First-principles data

formula  case  method  remark  result
W (110), bare  reaction Ru(EtCp)2 → Ru(EtCp)* + EtCp* (Ru(EtCp)2 = bis(ethylcyclopentadienyl)ruthenium) at a full inhibitor layer of aniline (bound by aniline → C6H6N* + ½ H2; 2.7 per nm²), 1.48 nm² supercell  r2SCAN+rVV10  not checked against measurements; a structure isn't fully relaxed; from a constrained structure, not a true saddle  ΔE‡ relative to the separated reactants 4.06 eV; activation barrier from the adsorbed state 5.09 eV; shift of the transition-state energy by the inhibitor, inhibited less uninhibited surface, each at its best site 7.47 eV
Cu (111), bare  reaction Si(OH)(OtBu)3 → C12H27O4Si* + H* (by C-H scission; Si(OH)(OtBu)3 = tris(tert-butoxy)(hydroxy)silane), supercell area 1.48 nm², p_gas = 10 Pa  transition-state theory on rev-vdW-DF2//r2SCAN+rVV10  this method missed its lab check on sticking probabilities; assumes that the H is carried off; with estimated vibrations  log10 of net reaction events per site per second at 150 °C, disregarding competing reactions -7.2; log10 of net reaction events per site per second at 250 °C, disregarding competing reactions -6.1; log10 of net reaction events per site per second at 350 °C, disregarding competing reactions -5.4; log10 of net reaction events per site per second at 450 °C, disregarding competing reactions -4.8
clean (100)-oriented TiN surface  reaction Mo(CO)6 → Mo(CO)5* + CO* at a full inhibitor layer of ethanol (bound by EtOH → C2H5O* + ½ H2; 6.7 per nm²), less one molecule per cell,, 1.78 nm² supercell  r2SCAN+rVV10  not checked against measurements; a product has no bond to the surface, and might desorb  reaction energy before product desorption, relative to the separated reactants 0.51 eV
Ru (0001), bare  reaction [C6H5S]* + HfCp(NMe2)3 → NMe2* + [C6H5S]Hf(C5H5)(NMe2)2* (HfCp(NMe2)3 = (cyclopentadienyl)tris(dimethylamido)hafnium) at a full inhibitor layer of benzenethiol (bound by PhSH → C6H5S* + ½ H2; 1.9 per nm²), 1.57 nm² supercell  r2SCAN+rVV10  not checked against measurements  reaction energy before product desorption, relative to the separated reactants -0.02 eV